[CH₃][N]1[Si]2[N]([CH₃])[C]12[CH₃]* → cyclo[C(CH₃)(NCH₃)N(CH₃)Si]* step at the Co(0001) surface by r²SCAN+rVV10//rev-vdW-DF2 (remark: the same calculation in rev-vdW-DF2 missed its lab check; further bonds break past the saddle; the top lies below the separated reactants or products) -> activation barrier relative to the adsorbed reactant 0.55 eV
the gas-phase dissociation GaCl2(NiPr2)⁻ → GaCl2⁻ + NiPr2 by ωB97M-V//ωB97X-D3(BJ) (remark: not checked against measurements) -> fragmentation energy at 0 K 1.18 eV
clean β-Si₃N₄(0001) slab, C atom (in C5H5Mg; bonded to H and 2 C, and to N of the surface) of reacted MgCp2 (split into C5H5Mg (on N and Si) and C5H5 (on Si)), coverage 0.67 per nm² by r²SCAN on r²SCAN+rVV10 geometries (remark: the surface is metastable, as it has a lower form; other products may be lower) -> ground-state QTAIM charge of C 0.34 e, q_Bader(C) with the core hole (hole charge included) -0.66 e, adsorbate's uptake of Bader electrons in response to core ionisation (overstates the charge transfer) 0.74
4H-silicon carbide, complex of silicon-site vanadium and silicon-site phosphorus, 4H polytype, charge 0, C1 symmetry by RPBE at r²SCAN's lattice -> mean P–C distance (defect P to 3 C neighbours) 1.808 Å
α-aluminium oxide, (Si_Al + C_O) complex, charge 0, spin 1/2, about C1 symmetry by HSE -> summed spin population Σρ(Al) 0.08 electrons, summed spin population Σρ(C) 0.74 electrons, summed spin population Σρ(O) 0.17 electrons, summed spin population Σρ(Si) 0.01 electrons
the reaction Co(CH2CHCH2)(CO)3* → Co(CH2CHCH2)(CO)2* + CO* on Si-terminated CoSi2(111) precovered with 6.1 Co per nm², 1.49 nm² cell by RPBE//rev-vdW-DF2 (remark: a bond is so stretched that an adsorbate may be little more than its pieces; the barrier may be far too high, as the path may not begin at the reactant's lowest pose) -> activation barrier relative to the adsorbed reactant 0.62 eV
silicon-I, (In_Si + C_Si) complex, net spin 1 μB at charge 0 and 0 μB at charge -1 by HSE (remark: depends on the cell's size; from an extrapolated curve; such values missed their lab check) -> energy released on relaxing charge state 0 from the equilibrium geometry of charge state -1 to its own 0.03 eV, S (q = 0, from the q = -1 geometry) 1.5
bare rutile GeO2(110), etch step PF3(g) → F (on 1 Ge) + PF2 (on 1 O) (PF3 breaking its P-F bond), 1.07 nm² cell by r²SCAN+rVV10 (remark: sensitive to the slab's thickness) -> ΔE_ZPE, adsorbed reactant to TS -0.05 eV, ZPE correction to the transition-state energy relative to the separated reactants 0.01 eV, ZPE correction to E_ads (before reaction) 0.06 eV, change in zero-point energy from the separated reactants to the product 0.04 eV